First-principles data

HSE12s gives Zn<sub>5</sub>S<sub>3</sub>SeTe (R3m) (+3% biaxial strain in the (10-10) plane) an atomic volume of 23.1 Å^3/atom.
DFT (r2SCAN) gives MgTiGa<sub>2</sub> (P4/mmm) (-0.8% uniaxial strain along [001]) a lowest Γ-point phonon frequency excluding acoustic modes (imaginary reported as negative) of 144.2 1/cm.
HISS+SOC gives NaSnH (P2<sub>1</sub>/m) a calculated VBM–CBM gap of 0.49 eV.
N12 predicts that CdSc2S4 (P-42m) (on the lattice of CdAl2S4) has a lowest Γ-point phonon frequency excluding acoustic modes (imaginary reported as negative) of 56.62 1/cm, a mean electronic dielectric constant ε<sub>∞</sub> of 6.029, a mean long-wavelength refractive index of 2.455 and a birefringence n<sub>∥</sub> − n<sub>⊥</sub> relative to the optic axis of 0.000.
PET-OMat-S (machine-learned potential) gives Zr<sub>2</sub>MnCo<sub>6</sub>Sn<sub>3</sub> (Immm) a bulk modulus K of 145 GPa.
r²SCAN+D3(BJ) gives BSeF (P3m1) a lowest Γ-point phonon frequency excluding acoustic modes (imaginary reported as negative) of 211.7 1/cm, a κ<sub>l</sub>,avg (300 K) of 16.13 W/(m·K), a lattice thermal conductivity κ<sub>⊥</sub> (normal to c) at 300 K of 23.40 W/(m·K) and a mean κ<sub>lat</sub> of the monoisotopic crystal at T = 300 K of 16.57 W/(m·K).
PET-OMat-S (machine-learned potential) gives Sc3FeO (Pm-3m) (-1% biaxial strain in the (111) plane) a strain energy E<sub>s</sub> of 2.338 meV per atom and an average of the two in-plane principal stresses (tension taken as positive) of -2.176 GPa.
DFT (LDA) predicts that beta-rubidium silanide has an atomic volume of 15.9 Å^3/atom.
mBEEF predicts that Ga<sub>4</sub>NAs<sub>3</sub> (Amm2) has an atomic volume of 19.8 Å^3/atom.
DFT-PBEsol gives TaMnIrNi (Pmmm) a DOS near E<sub>F</sub> (about ±0.2 eV) of 0.845 states/eV per atom, a ⟨v<sub>F</sub>⟩ of 3.285 10⁵ m/s, an electron spin polarization in an energy window around E<sub>F</sub> of 8.57 %, a Hill-averaged shear modulus G<sub>H</sub> of 129.1 GPa, an isotropic Young's modulus in the Voigt–Reuss–Hill (VRH) scheme of 327.2 GPa and a largest on-site spin moment of 1.895 μ_B.
DFT (r2SCAN) gives CuPt<sub>4</sub> (I4/m) (+0.8% biaxial strain in the (001) plane) a unit cell dimension a of 6.181 Å, a c-axis length of 3.842 Å, a density ρ of 19.09 g/cm3, a mean NN distance of 2.701 Å, a distance from copper to the closest atom in its first coordination shell of 2.737 Å and a first-shell Cu bond distance (max.) of 2.744 Å.
DFT (r2SCAN) predicts that ScInO<sub>3</sub> (Pna2<sub>1</sub>) has a formation energy of -2.79 eV per atom.
LDA (VWN) gives LaYO3 (P3m1) (-0.75% biaxial strain in the (0001) plane) a calculated lowest direct bandgap of 4.321 eV.
MS1 gives BaSr<sub>2</sub>ZrAl<sub>2</sub>O<sub>9</sub> (P-3m1) (+1% biaxial strain in the (0001) plane) a calculated VBM–CBM gap of 0.00 eV.
DFT (r2SCAN) gives Ti2TaNb3 (Cmmm) a density ρ of 8.696 g/cm3, a mean NN distance of 2.819 Å, a unit cell dimension a of 4.612 Å, a lattice constant b of 13.97 Å, a c-axis length of 3.293 Å and a mean Nb-site bond distance (CN = 8) of 2.844 Å.
DFT-PBEsol gives ZrV<sub>5</sub>Ga<sub>2</sub>N<sub>2</sub> (Amm2) a DOS near E<sub>F</sub> (about ±0.4 eV) of 0.790 states/eV per atom, a Hill-averaged shear modulus G<sub>H</sub> of 86.60 GPa, an isotropic Young's modulus in the Voigt–Reuss–Hill (VRH) scheme of 224.1 GPa, a max. Γ phonon freq. (computed cell) of 631.2 1/cm, a mixing energy relative to Zr<sub>3</sub>GaN and V<sub>3</sub>GaN in the Cmcm structure of 49.30 meV per atom and an isotropic Poisson ratio (VRH) of 0.294.